Calculated properties

Formula; Symmetry; Case; Method; Remark; Result
B2H6 adsorbed on bare GaN(10-10); -; coverage 1.01 per nm², intact; HSE06-D3//r2SCAN+rVV10; "not checked against measurements; at best metastable, as a reacted form is lower in r2SCAN+rVV10"; electronic adsorption energy ΔE_ads, exothermic negative -0.72 eV
the gas-phase abstraction Rh(EtCp)(CO)2 + OH → Rh(cyclo[C(CHCH3)CHCHCHCH])(CO)2 + H2O; -; -; transition-state theory with Eckart tunneling on ωB97M-V//ωB97X-D3(BJ); "not checked against measurements; overstated, as the saddle lies below the reactants"; "log10 k_HPL at 100 °C (k in cm³/molecule/s) -10.1; log10 k_HPL at 200 °C (k in cm³/molecule/s) -10.7; log10 k_HPL at 300 °C (k in cm³/molecule/s) -11.1; log10 k_HPL at 400 °C (k in cm³/molecule/s) -11.3"
Q³ α-cristobalite SiO2(101) surface (4.9 SiOH nm⁻²); -; "band of the bend of OH bonded to Si (mixed with the motion of the slab's own bonds; the 3rd highest in wavenumber of 3 such; one mode per cell) at the reacting site after the step Ge-O-H* + HfCl4 → Ge-O-HfCl3* + HCl (earlier: GeCl4 binds at O-H and loses Cl as HCl, then H2O replaces the grafted group's Cl with OH, releasing HCl (three times)), 1.6 nm² cell"; r2SCAN+rVV10; "the product may have lower forms; less sure, as it couples to atoms that were held"; proportion of the band due to the named motion 72 %
formation of [AsO(C2H3O2)2(OH)2]⁻ from [AsO2(C2H3O2)(OH)]⁻ and C2H4O2 in water; -; ligand, in any protonation state: acetate; PBE0-D3(BJ)/SMD//B3LYP-D4 with no outer waters; not checked against measurements, and ωB97M-V/SMD's mean absolute error on binding constants is 9.3 log units; logarithm of the equilibrium constant (log_10 K) at 25 °C -3.0
fluorinated bixbyite In2O3(111), with 3.4 F per nm²; -; ligand transfer F* + Hacac → acac* + HF, which hands acac to a top In atom (originally bonded to 3 O and 3 F), 1.78 nm² cell; rev-vdW-DF2//r2SCAN+rVV10; "r2SCAN+rVV10 missed its lab check on barriers; a barrierless path may exist; no saddle was found; the barrier may be largely the molecule's release from another site; the ligand ends on another atom; the reagent may bind far more strongly at the surface's O"; forward activation barrier starting from the adsorbed reactant 0.64 eV
amorphous indium-zinc oxide (1:1 In:Zn); -; "O atom (neighbours Zn at 1.95 Å (which has 4 O), Zn at 1.96 Å (4 O), In at 2.10 Å (3 O), In at 2.51 Å (5 O); 2.86 Å from the defect) at an O vacancy (charge 0; the missing O was bonded to 1 In and 2 Zn; nearest metals In at 1.2 Å, Zn at 1.8 Å, Zn at 1.8 Å, In at 3.4 Å and Zn at 3.5 Å), 1 eV broadening, energy scale calibrated to ZnO's measured peak"; r2SCAN with half a core hole; "not checked against measurements; a learned potential made the glass"; "cross section at the 1st of 5 maxima in the O K-edge NEXAFS spectrum 0.93 Mb; O K-edge XANES peak height (absolute cross section, 2nd of 5 peaks) 0.92 Mb; photoabsorption cross-section σ at the 3rd of 5 O K-edge peaks 0.97 Mb; O K-edge XAS peak cross-section (peak 4 of 5) 0.52 Mb; O K-edge XAS peak cross-section (peak 5 of 5) 0.49 Mb"
Si-O bond of Si(OH)3-OC2H5 (model cluster of deposited SiO2) cleaved in water by H3PO4; -; 3 further explicit waters, etchant at 1 mol/L, associative path; PBE0-D3(BJ)/SMD//B3LYP-D4; this method missed its lab check; "Gibbs free energy of the reactant complex relative to the separated reactants at 25 °C 2.1 kJ mol⁻¹; activation free energy ΔG‡ from the isolated reactants to TS1 at 25 °C (H transfer with formation of the Si-O bond) 56.4 kJ mol⁻¹; Gibbs free energy of the intermediate (adduct) relative to the separated reactants at 25 °C 51.1 kJ mol⁻¹; Gibbs energy at 25 °C of the second transition state, where the silicon–oxygen bond breaks, referenced to infinitely separated reactants 54.5 kJ mol⁻¹; Gibbs free energy of the product complex relative to the separated reactants at 25 °C 2.1 kJ mol⁻¹"
one H sitting in an O vacancy of amorphous In-Nb oxide having In:Nb = 5:1; -; charge -1, with H bonded to In at 1.84 Å, In at 2.01 Å, and 2.60 Å from the nearest O; r²SCAN; "a learned potential made the glass; this method's wavenumbers just missed their lab check"; "ω_max of H (harmonic) 1366 1/cm; net charge on H by Bader partitioning -0.44 e"
wurtzite aluminum nitride; -; vacancy–Y complex (V_Al–Y_Al), charge -2, spin 1/2, about Cs symmetry, nucleus: N with 3 Al at 1.81 to 2.06 Å and 1 Y at 2.17 Å, 2.91 Å from the atom with the most spin; HSE06; -; local p-channel spin population (PAW-sphere projection) 0.032 electrons
rhodium silicide (RhSi); Pnma; vacancy-mediated vanadium diffusion, on Rh's site, paired with a vacancy of Rh, axes b < a < c; r²SCAN; -; "net Bader charge of the V atom in the transition state 1.03 e; transition-state vanadium magnetic moment 1.74 μB; defect relaxation volume in the saddle-point configuration 1.2 Å³; minimum V-Si distance at the transition state 2.44 Å; minimum V-Rh distance at the transition state 2.80 Å"
beta-silicon nitride; -; vacancy–P complex (V_N–P_Si), on the N site with 3 Si neighbours at a mean 1.74 Å, net spin 0 μB at charge -2 and 1 μB at charge -3; HISS + one-dimensional multiphonon theory with HSE06 coupling; "a lower electronic state was found; it has rearranged away from the named sites; the repulsion is overstated; such values missed their lab check badly, and real capture can be far faster"; direct multiphonon electron capture cross-section at 300 K, charge state -2 1.6e-20 cm²
amorphous gallium-zinc oxide (1:2 Ga:Zn); -; "Zn atom (with a share of the trapped electrons; neighbours O at 1.88 and 1.99 Å; nearest metal Zn at 2.40 Å; 1.77 Å from the defect) at an O vacancy holding one H (charge -1; as H on metal; the missing O was bonded to 1 Ga and 3 Zn; nearest metals Zn at 1.8 Å, Zn at 1.9 Å, Zn at 1.9 Å, Ga at 2.3 Å and Zn at 3.2 Å)"; HSE06 on r2SCAN geometries; "such values missed their lab check; a learned potential made the glass; metals trap two of the electrons, and in HSE06 such forms are almost never as stable as charge +1"; "⁶⁷Zn C_Q 40.2 MHz; EFG asymmetry parameter η 0.37"
gallium phosphide (GaP); F-43m; substitutional Ni on the Ga site at the P core of the Lomer edge dislocation, Burgers vector 1/2⟨110⟩, line along ⟨110⟩, glide plane (001), core structure: 5/7 ring, one defect per 15.4 Å of line; r²SCAN; the crystal between the cell's cores is strongly sheared; "distance between nickel and its closest atom in the bulk, charge -1 2.27 Å; Löwdin partial charge of Ni in the bulk for the -1 charge state 0.83 e; Hirshfeld-projected atomic moment of nickel in the bulk for defect charge -1 1.23 μB"
polar orthorhombic (Pca21) ZrO2; -; clamped to the polar phase's (101) plane at -3% biaxial strain, in its own lowest orientation; LDA; not checked against measurements; "minimum pseudocubic lattice parameter 4.866 Å; intermediate-length cell edge in the pseudocubic setting 5.020 Å; longest cell edge in the pseudocubic setting 5.218 Å"
Nd-doped antipolar orthorhombic Pbca ZrO2 with 6.25% Nd on the cation sites and 1.56% charge-compensating O vacancies on the O sites; -; clamped to the polar phase's (111) plane at 0% biaxial strain, in its own lowest orientation, one quasi-random Zr30Nd2O63 cell; r²SCAN; not checked against measurements; film energy relative to the polar orthorhombic phase (Pca2_1) film -3.7 meV per formula unit
the reaction Ir(acac)(CO)2* → Ir(CO)2* + acac* on Ir(211) precovered with 7.7 O per nm²; -; 1.82 nm² cell, acac: acetylacetonate; harmonic transition-state theory on RPBE//rev-vdW-DF2; may be too fast, as any rise to the separated fragments isn't counted; log10 of the reactive sticking coefficient at 300 °C, neglecting site blocking by the layer -28.0